Calculated properties

clean (0001) face of ruthenium versus the (0001) face of β-Si₃N₄ carrying 6.0 OH and 6.0 NH groups per square nanometer, initial uptake of dicarbonyl(cyclopentadienyl)(ethyl)ruthenium with no inhibitor, precursor at 10 Pa by transition-state theory on optB88-vdW//r2SCAN+rVV10 (no better than guessing on published processes) (remark: r2SCAN+rVV10 missed its lab check on sticking probabilities; first steps on ideal surfaces, not a film's selectivity; the slab has a lower form; this approach missed its lab check on selectivity; uptake on Ru(0001) may be too high) → log₁₀ of the uptake-rate ratio of Ru(0001) to hydroxylated Si₃N₄ at 150 °C 10.7, log₁₀ of the uptake-rate ratio of Ru(0001) to hydroxylated Si₃N₄ at 250 °C 9.6, log₁₀ of the uptake-rate ratio of Ru(0001) to hydroxylated Si₃N₄ at 350 °C 8.9